First-principles data

Crystal & Space group & Case & Method & Remark & E_surf [J/m2] \\
\hline
PdAu2Sn4(110) surface & C2/m & d_slab = 7.8 Å & DFT-HSE06 & doubtful: it includes the strain energy of another functional's geometry & 0.7 \\
NbWMo4 & Cmm2 & (010) surface, 4.5 Å film & DFT-HSE06 & doubtful: it includes the strain energy of another functional's geometry & 3.1 \\
Au4GaSnSb2(100) surface & I4/mmm & d_slab = 8.4 Å & HISS & doubtful: it includes the strain energy of another functional's geometry & 0.4 \\
CsHgFCl2(010) surface & P21/m & d_slab = 6.7 Å & MS-B86bl & doubtful: it includes the strain energy of another functional's geometry & 0.0 \\